Calculations on NiAl(110) + 13.0 S/nm² (adsorbed on the bare surface) (surface area of 0.92 nm² per cell) with r2SCAN+rVV10 (remark: a rebuilt layer, which a real surface needn't reach; from a provisional projection; r2SCAN+rVV10's magnetism here may be an artefact) yield a ⟨ICOHP⟩ of intact Al–Ni back bonds before modification (lifted surface Al bearing 4 added S) of -1.62 eV and a mean ICOHP of unbroken Al–Ni backbonds after surface modification (lifted surface Al bound to 4 added S) of -0.35 eV.